| Compound | Symmetry | Method | Volume [Å³/atom] |
|---|---|---|---|
| In₃AuAs₄ | I4̄2m, no. 121 | r2SCAN | 27 |